Calculated properties

With optB88-vdW//r2SCAN+rVV10, we obtain for pentakis(dimethylamido)tantalum adsorbed on a full inhibitor layer of bis(dimethylamino)dimethylsilane (bound by SiMe2(NMe2)2 + H* → SiC4H12N* + C2H7N; 2.1 per nm²), less one molecule per cell, on OH-terminated amorphous SiO2 (4.1 OH nm⁻²) (1.45 nm² cell) (remark: not checked against measurements; one patch of a glass that a learned potential made; the reference layer relaxed to a lower form; the slab has a lower form) a molecular adsorption energy (negative if bound) of -1.21 eV.
With HSE06-D3(BJ)//r2SCAN+rVV10, we obtain for MoCl5 adsorbed on a full inhibitor layer of CF3C2H4SH (bound by CF3C2H4SH + NH2* → C3H4SF3* + NH3; 3.4 per nm²) on NH2/NH-terminated amorphous Si3N4 (4.3 NH2/nm², 4.3 NH/nm²) (1.16 nm² cell) (remark: not checked against measurements; one patch of a glass that a learned potential made; the slab has a lower form) a molecular adsorption energy (negative if bound) of -0.59 eV.
Calculations on tetrakis(dimethylamido)zirconium adsorbed on a full inhibitor layer of butanethiol (bound by BuSH → C4H9* + S* + ½ H2; 2.7 per nm²), less one molecule per cell, on bare W(110) (1.48 nm² cell) with rev-vdW-DF2//r2SCAN+rVV10 (remark: not checked against measurements; its electronic state is in doubt) yield a molecular adsorption energy (negative if bound) of -0.95 eV.
Calculations on Mo(CO)6 adsorbed on a full inhibitor layer of hexafluoroacetylacetone (enol) (bound by Hhfac + OH* → C5HO2F6* + H2O; 2.7 per nm²) on amorphous Al2O3 with 7.2 OH per nm² (1.11 nm² cell) with r2SCAN+rVV10 (remark: not checked against measurements; one patch of a glass that a learned potential made; the slab has a lower form) yield a molecular adsorption energy (negative if bound) of -0.55 eV.
Calculations on methoxo(methyl)bis(methylcyclopentadienyl)hafnium adsorbed on a full inhibitor layer of ethanol (bound by EtOH → C2H5O* + ½ H2; 5.7 per nm²), less one molecule per cell, on Ru(0001) (clean surface) (1.57 nm² cell) with rev-vdW-DF2//r2SCAN+rVV10 (remark: not checked against measurements) yield a molecular adsorption energy (negative if bound) of -0.57 eV.
With HSE06-D3(BJ)//r2SCAN+rVV10, we obtain for MoCl5 adsorbed on a full inhibitor layer of acetic acid (bound by AcOH + OH* → C2H3O2* + H2O; 6.7 per nm²) on OH-terminated amorphous HfO2 (6.7 OH nm⁻²) (1.19 nm² cell) (remark: not checked against measurements; one patch of a glass that a learned potential made) a molecular adsorption energy (negative if bound) of -1.41 eV.
With rev-vdW-DF2//r2SCAN+rVV10, we obtain for MoO2Cl2 adsorbed on a full inhibitor layer of 3-hexyne (bound by hexyne → C6H9* + ½ H2; 3.3 per nm²), less one molecule per cell, on Mo(110) (clean surface) (1.54 nm² cell) (remark: not checked against measurements) a molecular adsorption energy (negative if bound) of -4.09 eV.
Calculations on tricarbonyl(2,3-dimethylbutadiene)ruthenium adsorbed on a full inhibitor layer of butanal (bound by butanal → C4H7O* + ½ H2; 5.6 per nm²), less one molecule per cell, on bare (100) face of TiN (1.78 nm² cell) with r2SCAN+rVV10 (remark: not checked against measurements; its electronic state is in doubt) yield a molecular adsorption energy (negative if bound) of -0.63 eV.